DFT results

Q: What does rev-vdW-DF2//r2SCAN+rVV10 give for the reaction HF(g) → HF(surface, split or whole) on diamond(111), with one H on each top C atom, after adsorbing 1.1 HF per nm² (cell area 0.88 nm²) (remark: r2SCAN+rVV10 missed its lab check on metals; a rebuilt layer, which a real surface needn't reach; this coverage is unstable against its neighbours, or a lower structure was missed)?
A: The mean ΔE_rxn from zero up to this coverage is 2.67 eV.

Task: estimate the rev-vdW-DF2//r2SCAN+rVV10 result for the reaction 1/2 H2(g) → H(surface) on H-saturated Si(111) (one H bonded to each top Si atom) after 5.2 H per nm² has been adsorbed (cell area 1.15 nm²) (remark: r2SCAN+rVV10 missed its lab check on metals; a rebuilt layer, which a real surface needn't reach).
Answer: average ΔE of reaction over the coverage range from 3.5 per nm² to the present coverage -0.06 eV

Task: estimate the RPBE//r2SCAN+rVV10 result for the reaction HF(g) → HF(surface, split or whole) on rearranged form of hydroxylated tetragonal SrTiO3(001), SrO-ended, with OH that bridge two Sr and lattice OH, after adsorbing 3.3 HF per nm² (1.21 nm² cell) (remark: not checked against measurements).
Answer: mean ΔE_rxn from zero up to this coverage -1.24 eV and average ΔE of reaction over the coverage range from 1.7 per nm² to the present coverage -1.19 eV

Task: estimate the HSE06//r2SCAN+rVV10 result for the reaction NH2(surface) + HF(g) → F(surface) + NH3(g) on GaN(10-10) terminated by one NH₂ per top Ga and one H per top N, after NH₂→F substitution of 2.0 per nm² (cell area 0.99 nm²) (remark: not checked against measurements).
Answer: mean ΔE_rxn from zero up to this coverage -1.00 eV and average ΔE of reaction over the coverage range from 1.0 per nm² to the present coverage -1.01 eV

Task: estimate the r2SCAN+rVV10 result for the reaction 1/2 I2(g) → I(surface) on Rh(100) surface carrying 7.0 adsorbed iodine atoms per nm², with no termination before adsorption (cell area 1.15 nm²) (remark: this method missed its lab check; its electronic state is in doubt; r2SCAN+rVV10's magnetism here may be an artefact).
Answer: mean ΔE_rxn from zero up to this coverage -2.40 eV and average ΔE of reaction over the coverage range from 3.5 per nm² to the present coverage -1.79 eV

Task: estimate the r2SCAN+rVV10 result for the reaction 1/2 S2(g) → S(surface) on initially bare CoSi2(111), ending in a Si-Co-Si trilayer, after adsorbing 0.9 S per nm² (1.10 nm² cell) (remark: not checked against measurements).
Answer: mean ΔE_rxn from zero up to this coverage -2.03 eV

Task: estimate the r2SCAN+rVV10 result for the reaction O(surface) + 2 HCl(g) → 2 Cl(surface) + H2O(g) on surface obtained from clean α-Al₂O₃(1-102) by exchanging 4.1 O/nm² for 2 Cl apiece (cell area 1.22 nm²) (remark: not checked against measurements; a rebuilt layer, which a real surface needn't reach).
Answer: mean ΔE_rxn from zero up to this coverage -1.17 eV and average ΔE of reaction over the coverage range from 1.6 per nm² to the present coverage -1.10 eV

Q: What does HSE06//r2SCAN+rVV10 give for the reaction 1/2 O2(g) → O(surface) on Ge(111), with one H on each top Ge atom, after adsorbing 14.4 O per nm² (1.25 nm² cell) (remark: r2SCAN+rVV10 missed its lab check on metals; a rebuilt layer, which a real surface needn't reach)?
A: The mean ΔE_rxn from zero up to this coverage is -2.41 eV and the average ΔE of reaction over the coverage range from 7.2 per nm² to the present coverage is -2.33 eV.